Computed values

| Compound | Symmetry | Functional | Result |
|---|---|---|---|
| NaHSe | R3̄m, rhombohedral | MACE-MPA-0 (machine-learned potential) | softest optical mode frequency at q = 0 (negative if unstable) -96.09 cm⁻¹ |
| InCu₃Pd₂ | P6̄2m, hexagonal | DFT-PBEsol | softest optical mode frequency at q = 0 (negative if unstable) 80.13 cm⁻¹; phonon-limited in-plane resistivity ρ_ab at 300 K 5.346 uOhm cm; phonon-limited electrical resistivity ρ_c at 300 K 5.253 uOhm cm; electron-phonon coupling parameter 0.233; electron mean free path at 300 K 16.91 nm |